NiAl (space group Pm-3m), random substitution of aluminum by phosphorus, Al-site fraction 6%, overall site fraction 2.8/100 by PBEsol => shortest P–P distance 3.07 Å, minimum interatomic distance r_min for P-Al pairs 2.79 Å, minimum interatomic distance r_min for P-Ni pairs 2.28 Å, shortest Al–Al distance 2.75 Å, minimum interatomic distance r_min for Al-Ni pairs 2.40 Å, shortest Ni–Ni distance 2.55 Å